DFT results

GeAs₂Te₄ (space group R3̄m), Rh_Te center (3-fold site), 1 in every 16 substituted by SOGGA -> calculated gap between filled and empty levels 0.000 eV
Sn2HgBi2 (space group P4/mbm), (100) surface, 4.3 Å film by GGA-PBEsol -> density of states within about 0.2 eV of the Fermi level 0.137 states/eV per atom
V₃MoO₆ (space group R3), N_O center (site 2 of 2), 1 in every 24 substituted by DFT-LDA (remark: doubtful) -> density of states within about 0.4 eV of the Fermi level 0.646 states/eV per atom, spin polarisation near the Fermi level 43.51 %, net spin moment of the cell 12.62 μB, largest spin moment on one atom 1.377 μB
CsY₂F₇ (space group Cmmm), neutral V_F center (site 1 of 3), simulation box of 40 atoms by DFT-LDA -> net spin moment of the cell 1 μB, largest spin moment on one atom 0.532 μB
ZnGa2Se4 (space group Cm) by r2SCAN+D3(BJ) -> calculated band gap 0.00 eV; vs experimental value: ZnGa2Se4 (phase not stated): band gap = 2.2 eV (298 K, approximate; structure uncertain)
YSc₆N₇ (space group Immm), S_N center (site 4 of 4), 1 in every 14 substituted by HSE -> calculated widest gap near the Fermi level 0.886 eV, calculated gap between filled and empty levels 0.000 eV
(010) CsAu₂P surface (space group Cmcm), 14.4 Å thick film by GGA-PBEsol -> ionization energy 3.34 eV
WSSe (space group P6̄m2), Fe_W center (next to 6 S), 1 in every 8 substituted by r2SCAN+D3(BJ) -> net spin moment of the cell 2.071 μB, largest spin moment on one atom 2.566 μB
Mn₂FeC₆N₆ (space group P3̄1m), neutral V_Mn center, simulation box of 30 atoms by DD-r2SCANH -> calculated gap between filled and empty levels 2.707 eV, net spin moment of the cell 3 μB, largest spin moment on one atom 4.538 μB
Mg2FePd9 (space group P4/mmm), neutral Mg-on-Pd antisite (site 3 of 4), 48-atom cell by r²SCAN -> density of states within about 0.4 eV of the Fermi level 0.720 states/eV per atom, spin polarisation near the Fermi level -18.13 %, largest spin moment on one atom 3.554 μB
(101̄0) Cs₂CaCdI₆ surface (space group P3̄m1), 7.1 Å thick film by DFT-LDA -> ionization energy 5.69 eV
PtCu4 (space group I4/mmm), (110) surface, 7.7 Å film by HSE -> work function 4.74 eV